DFT results

1. Sn(BF4)F (Cc), 119Sn Mössbauer spectrum: r2SCAN+rVV10 isomer shift against CaSnO3 or SnO2 (Sn) 3.88 mm/s, quadrupole splitting (Sn) 1.82 mm/s, field gradient Vzz (Sn) -21.1 ×10²¹ V/m², field gradient's asymmetry (Sn) 0.49
2. Y2RhSn (P2_1/m), 119Sn Mössbauer spectrum: r²SCAN isomer shift against CaSnO3 or SnO2 (Sn) 1.87 mm/s, quadrupole splitting (Sn) -1.27 mm/s, field gradient Vzz (Sn) 15.2 ×10²¹ V/m², field gradient's asymmetry (Sn) 0.16
3. CrPd9Sn2 (P4/mmm), 119Sn Mössbauer spectrum: r²SCAN isomer shift against CaSnO3 or SnO2 (Sn) 1.66 mm/s, quadrupole splitting (Sn) 0.03 mm/s
4. InSnSe (P-3m1), 119Sn Mössbauer spectrum: r2SCAN+rVV10 isomer shift against CaSnO3 or SnO2 (Sn) 1.88 mm/s, quadrupole splitting (Sn) -0.31 mm/s, field gradient Vzz (Sn) 3.75 ×10²¹ V/m², field gradient's asymmetry (Sn) 0.00
5. Heusler Pd2HfSn (Fm-3m), 119Sn Mössbauer spectrum: r²SCAN isomer shift against CaSnO3 or SnO2 (Sn) 1.31 mm/s, quadrupole splitting (Sn) 0.00 mm/s
6. Ti2Sn (P6_3/mmc), 119Sn Mössbauer spectrum: r²SCAN isomer shift against CaSnO3 or SnO2 (Sn) 1.60 mm/s, quadrupole splitting (Sn) -0.29 mm/s, field gradient Vzz (Sn) 3.52 ×10²¹ V/m², field gradient's asymmetry (Sn) 0.00
7. Y4InSnO (Cmcm), 119Sn Mössbauer spectrum: r²SCAN isomer shift against CaSnO3 or SnO2 (Sn) 1.73 mm/s, quadrupole splitting (Sn) -0.33 mm/s, field gradient Vzz (Sn) 3.79 ×10²¹ V/m², field gradient's asymmetry (Sn) 0.59
8. zero-dimensional perovskite Cs4SnBr6, 119Sn Mössbauer spectrum: r2SCAN+rVV10 isomer shift against CaSnO3 or SnO2 (Sn) 4.21 mm/s, quadrupole splitting (Sn) 0.04 mm/s, field gradient Vzz (Sn) -0.46 ×10²¹ V/m², field gradient's asymmetry (Sn) 0.00
9. ZrTiSnO6 (P42nm), 119Sn Mössbauer spectrum: r²SCAN isomer shift against CaSnO3 or SnO2 (Sn) 0.06 mm/s, quadrupole splitting (Sn) 0.40 mm/s, field gradient Vzz (Sn) -4.83 ×10²¹ V/m², field gradient's asymmetry (Sn) 0.06
10. Cs2SnAs (Pbcm), 119Sn Mössbauer spectrum: r2SCAN+rVV10 isomer shift against CaSnO3 or SnO2 (Sn) 2.42 mm/s, quadrupole splitting (Sn) -1.00 mm/s, field gradient Vzz (Sn) 11.6 ×10²¹ V/m², field gradient's asymmetry (Sn) 0.45
11. β-SnF2 (P2_12_12_1), 119Sn Mössbauer spectrum: r²SCAN isomer shift against CaSnO3 or SnO2 (Sn) 3.50 mm/s, quadrupole splitting (Sn) 1.84 mm/s, field gradient Vzz (Sn) -22.1 ×10²¹ V/m², field gradient's asymmetry (Sn) 0.18
12. ZrSnCl6 (P-31c), 119Sn Mössbauer spectrum: r2SCAN+rVV10 isomer shift against CaSnO3 or SnO2 (Sn) 4.27 mm/s, quadrupole splitting (Sn) -0.20 mm/s, field gradient Vzz (Sn) 2.40 ×10²¹ V/m², field gradient's asymmetry (Sn) 0.00
13. Sn2Mo15S19 (P6_3/m), 119Sn Mössbauer spectrum: r²SCAN isomer shift against CaSnO3 or SnO2 (Sn) 3.70 mm/s, quadrupole splitting (Sn) 1.26 mm/s, field gradient Vzz (Sn) -15.2 ×10²¹ V/m², field gradient's asymmetry (Sn) 0.00
14. HfSn (P2_13), 119Sn Mössbauer spectrum: r²SCAN isomer shift against CaSnO3 or SnO2 (Sn) 1.87 mm/s, quadrupole splitting (Sn) 0.99 mm/s, field gradient Vzz (Sn) -11.9 ×10²¹ V/m², field gradient's asymmetry (Sn) 0.00
15. Pd2SnTe (P-6m2), 119Sn Mössbauer spectrum: r²SCAN isomer shift against CaSnO3 or SnO2 (Sn) 2.08 mm/s, quadrupole splitting (Sn) -1.01 mm/s, field gradient Vzz (Sn) 12.1 ×10²¹ V/m², field gradient's asymmetry (Sn) 0.00
16. Sn3PS4F3 (R3), 119Sn Mössbauer spectrum: r²SCAN isomer shift against CaSnO3 or SnO2 (Sn) 3.49 mm/s, quadrupole splitting (Sn) 1.69 mm/s, field gradient Vzz (Sn) -20.3 ×10²¹ V/m², field gradient's asymmetry (Sn) 0.22
17. MgNi2Sn (P63/mmc), 119Sn Mössbauer spectrum: r²SCAN isomer shift against CaSnO3 or SnO2 (Sn) 1.68 mm/s, quadrupole splitting (Sn) -1.98 mm/s, field gradient Vzz (Sn) 23.9 ×10²¹ V/m², field gradient's asymmetry (Sn) 0.00
18. ScPt2Sn (Pmmn), 119Sn Mössbauer spectrum: r²SCAN isomer shift against CaSnO3 or SnO2 (Sn) 1.50 mm/s, quadrupole splitting (Sn) 0.63 mm/s, field gradient Vzz (Sn) -7.54 ×10²¹ V/m², field gradient's asymmetry (Sn) 0.04
19. Y2AlSn (Amm2), 119Sn Mössbauer spectrum: r²SCAN isomer shift against CaSnO3 or SnO2 (Sn) 1.75 mm/s, quadrupole splitting (Sn) 0.56 mm/s, field gradient Vzz (Sn) -6.78 ×10²¹ V/m², field gradient's asymmetry (Sn) 0.16
20. Ba6Sn2N (P2_1/c), 119Sn Mössbauer spectrum: r²SCAN isomer shift against CaSnO3 or SnO2 (Sn) 1.92 mm/s, quadrupole splitting (Sn) 0.33 mm/s, field gradient Vzz (Sn) -3.48 ×10²¹ V/m², field gradient's asymmetry (Sn) 0.95
21. Rb3SnS3 (C2/m), 119Sn Mössbauer spectrum: r2SCAN+rVV10 isomer shift against CaSnO3 or SnO2 (Sn) 1.49 mm/s, quadrupole splitting (Sn) 0.40 mm/s, field gradient Vzz (Sn) -4.86 ×10²¹ V/m², field gradient's asymmetry (Sn) 0.06
22. LaMg2SnN (P4/mmm), 119Sn Mössbauer spectrum: r²SCAN isomer shift against CaSnO3 or SnO2 (Sn) 1.89 mm/s, quadrupole splitting (Sn) -1.02 mm/s, field gradient Vzz (Sn) 12.3 ×10²¹ V/m², field gradient's asymmetry (Sn) 0.00
23. UCo4Sn (F-43m), 119Sn Mössbauer spectrum: r²SCAN isomer shift against CaSnO3 or SnO2 (Sn) 1.60 mm/s, quadrupole splitting (Sn) 0.00 mm/s
24. BaZn2SnBi (P4/nmm), 119Sn Mössbauer spectrum: r2SCAN+rVV10 isomer shift against CaSnO3 or SnO2 (Sn) 1.79 mm/s, quadrupole splitting (Sn) -0.04 mm/s, field gradient Vzz (Sn) 0.49 ×10²¹ V/m², field gradient's asymmetry (Sn) 0.00
25. Sc4NiRu2Sn (R-3m), 119Sn Mössbauer spectrum: r²SCAN isomer shift against CaSnO3 or SnO2 (Sn) 1.71 mm/s, quadrupole splitting (Sn) 0.01 mm/s, field gradient Vzz (Sn) -0.095 ×10²¹ V/m², field gradient's asymmetry (Sn) 0.00
26. V4SnC2P (P-6m2), 119Sn Mössbauer spectrum: r²SCAN isomer shift against CaSnO3 or SnO2 (Sn) 1.97 mm/s, quadrupole splitting (Sn) 2.22 mm/s, field gradient Vzz (Sn) -26.8 ×10²¹ V/m², field gradient's asymmetry (Sn) 0.04
27. Cs2MnSnBr6 (Fm-3m), 119Sn Mössbauer spectrum: r2SCAN+rVV10 isomer shift against CaSnO3 or SnO2 (Sn) 4.15 mm/s, quadrupole splitting (Sn) 0.03 mm/s, field gradient Vzz (Sn) -0.32 ×10²¹ V/m², field gradient's asymmetry (Sn) 0.00
28. Y2SnI2 (P-3m1), 119Sn Mössbauer spectrum: r2SCAN+rVV10 isomer shift against CaSnO3 or SnO2 (Sn) 1.85 mm/s, quadrupole splitting (Sn) 0.02 mm/s, field gradient Vzz (Sn) -0.28 ×10²¹ V/m², field gradient's asymmetry (Sn) 0.00
29. Au7Ga3Sn (C2/m), 119Sn Mössbauer spectrum: r²SCAN isomer shift against CaSnO3 or SnO2 (Sn) 2.77 mm/s, quadrupole splitting (Sn) 2.02 mm/s, field gradient Vzz (Sn) -22.8 ×10²¹ V/m², field gradient's asymmetry (Sn) 0.64
30. CsLaSnBr6 (P312), 119Sn Mössbauer spectrum: r2SCAN+rVV10 isomer shift against CaSnO3 or SnO2 (Sn) 4.23 mm/s, quadrupole splitting (Sn) 0.05 mm/s, field gradient Vzz (Sn) -0.65 ×10²¹ V/m², field gradient's asymmetry (Sn) 0.00
31. Sr2AgSn (P4/mmm), 119Sn Mössbauer spectrum: r²SCAN isomer shift against CaSnO3 or SnO2 (Sn) 2.23 mm/s, quadrupole splitting (Sn) 1.72 mm/s, field gradient Vzz (Sn) -20.8 ×10²¹ V/m², field gradient's asymmetry (Sn) 0.00
32. Sc8Co2Sn (C2/m), 119Sn Mössbauer spectrum: r²SCAN isomer shift against CaSnO3 or SnO2 (Sn) 1.62 mm/s, quadrupole splitting (Sn) -0.53 mm/s, field gradient Vzz (Sn) 6.31 ×10²¹ V/m², field gradient's asymmetry (Sn) 0.31